Computed values

AlGa4Zn3Ba2 (space group P-4m2, No. 115) by r2SCAN meta-GGA → resistivity times mean free path along worst axis 36.6 ×10⁻¹⁶ Ω m²
ZrCoC (space group P-62m) by r2SCAN meta-GGA → resistivity times mean free path along worst axis 43.2 ×10⁻¹⁶ Ω m²
AgPd3La3 (space group C2/m, No. 12) by r2SCAN meta-GGA → resistivity times mean free path along worst axis 28.5 ×10⁻¹⁶ Ω m²
SrPtBi (space group P-6m2) by r²SCAN+rVV10 → resistivity times mean free path along worst axis 19.6 ×10⁻¹⁶ Ω m²
La2PdGa3Ge4 (space group P-4m2) by r2SCAN meta-GGA → resistivity times mean free path along worst axis 88.1 ×10⁻¹⁶ Ω m²
Ca6Ir5Al7 (space group P63/mcm) by r2SCAN meta-GGA → resistivity times mean free path along worst axis 25.7 ×10⁻¹⁶ Ω m²
AgY2Ca (space group P4mm, No. 99) by r2SCAN meta-GGA → resistivity times mean free path along worst axis 93.5 ×10⁻¹⁶ Ω m², spin polarisation of current -8 %
AsTe (space group I4/mmm, No. 139) by r²SCAN+rVV10 → resistivity times mean free path along worst axis 12.4 ×10⁻¹⁶ Ω m²
Ta4WMo3 (space group Pmmm) by r2SCAN meta-GGA → resistivity times mean free path along worst axis 8.29 ×10⁻¹⁶ Ω m²
MgPdP (space group P-62m) by r2SCAN meta-GGA → resistivity times mean free path along worst axis 17.9 ×10⁻¹⁶ Ω m²
Ga6In5 (space group C2/m, No. 12) by r2SCAN meta-GGA → resistivity times mean free path along worst axis 13.8 ×10⁻¹⁶ Ω m²
Ga2AgCuCa (space group I-4m2, No. 119) by r2SCAN meta-GGA → resistivity times mean free path along worst axis 10.2 ×10⁻¹⁶ Ω m²